Calculated properties

* orthorhombic IrSiTa [Pnma, orthorhombic], (110) surface, 9.7 Å film: HSE06 calculated bandgap energy 0.00 eV
* As [P-3m1], sheet, 4 layers: PBEsol+D3(BJ) (remark: doubtful: the gap is so narrow that the bands may be crossed or inverted) calculated bandgap energy 0.02 eV; vs expt.: bulk As (grey amorphous): band gap 1.2 eV (300 K)
* tetragonal C5Hf4Nb [I4/m, tetragonal], (100) surface, 3.6 Å film: HSE06 calculated bandgap energy 0.00 eV
* La2Y2Ge2O [I4/mmm], (100) surface, 9.1 Å film: HISS calculated bandgap energy 0.00 eV
* NbW3 [Fm-3m], (110) surface, 9.0 Å film: HSE06 calculated bandgap energy 0.00 eV
* trigonal AuRhSn2 [P-3m1, trigonal], (10-10) surface, 10.8 Å film: HSE06 calculated bandgap energy 0.00 eV
* tetragonal Ge2Rh4Y [P42/mnm, tetragonal]: r2SCAN calculated bandgap energy 0.00 eV
* CsVMo2O8 [P-3m1], (10-10) surface, 9.8 Å film: HSE06 calculated bandgap energy 2.47 eV